First-principles data

compound	symmetry	system	functional	remark	result
CrB-type GeY	-	-	r²SCAN	-	atomic volume 22.7 Å^3/atom
CaPt2ZnSi	P4/nmm	-	r²SCAN+D3(BJ)	-	electronic DOS in a window of about ±0.2 eV centered on the Fermi energy 0.425 states/eV per atom
AsBi2PSc4	P2/m, No. 10	-3% biaxial strain in the (010) plane	r²SCAN+rVV10	-	electronic DOS in a window of about ±0.2 eV centered on the Fermi energy 0.202 states/eV per atom
HfTi2N3	C2/m	-	PET-OMat-S (machine-learned potential)	-	lowest zone-centre optic mode frequency (negative when imaginary) 129.2 cm-1
Co4La3LuSn2	Amm2, No. 38	at 4.5 GPa	PBEsol	-	electronic DOS in a window of about ±0.2 eV centered on the Fermi energy 0.831 states/eV per atom; DOS spin polarization near EF -6.69 %; largest on-site spin moment 0.419 μ_B
CsAgAu2Se2	C2/m	C2/m order with 67% unlike pairs	PBEsol	-	atomic volume 30.6 Å^3/atom
Co4PdPt3	P-6m2, No. 187	-	OFR2	-	atomic volume 13.1 Å^3/atom
In4NP2Sb	P3m1, No. 156	P3m1 order with 20% unlike pairs	HSE06	doubtful: it includes the strain energy of another functional's geometry	ΔE relative to the P3m1 ordered structure (40% unlike pairs) -0.703 meV atom⁻¹